CaSnN2 (R-3m), neutral interstitial lithium (Li_i), 28 atoms per supercell, pure elements as reference
functional: r²SCAN+D3(BJ)
remark: doubtful: it includes the strain energy of another functional's geometry
formation energy: 3.31 eV